First-principles data

| Crystal | Symmetry | Case | Functional | Remark | Result |
|---|---|---|---|---|---|
| AgNaO | F-43m, #216 | - | SevenNet-0 (machine-learned potential) | without LO-TO splitting | highest zone-center phonon frequency 235 cm-1 |
| AlTa3C | Pm-3m, #221 | - | PBEsol | - | density 12.56 g/cm³; mean distance to the nearest neighbour 2.303 Å; lattice constant a 4.253 Å; mean distance from the Ta site to its 2 nearest neighbours 2.127 Å |
| GaNbC2 | P3m1 | - | PET-OMAD-S (machine-learned potential) | - | shear modulus (Hill average) 46.73 GPa; Young's modulus (Hill average) 127.4 GPa; elastic constant C11 243.4 GPa; elastic constant C12 142.2 GPa; elastic constant C13 102.9 GPa; elastic constant C33 221.2 GPa |
| AlGa3As4 | P3m1, #156 | [0001] axis strained uniaxially by +0.75% | MACE-MPA-0+D3(BJ) (machine-learned potential) | - | lowest optical phonon at the zone centre (negative if imaginary) 50.18 cm⁻¹ |
| SiGe3O8 | C2, #5 | - | PBEsol | - | mean electron effective mass 0.50 m_e |
| Ga10PtEu2 | I4/mmm, #139 | - | PBE+U | - | volume 20 Å³/atom |
| Sn4C3Ge | P3m1 | +0.75% biaxial strain in the (11-20) plane | r2SCAN | - | density of states within about 0.2 eV of the Fermi level 0.255 states/eV per atom |
| Si4CGe3 | Amm2, #38 | [010] axis strained uniaxially by +0.8% | PBEsol | - | longest distance from Si to its first shell of neighbours 2.311 Å; mean transverse strain -0.218 % |